DFT-PBEsol gives a (10-11)-oriented surface of BaCaBiBr (R-3m) (9.0 Å thin film) a conduction band minimum below the vacuum level of 2.13 eV.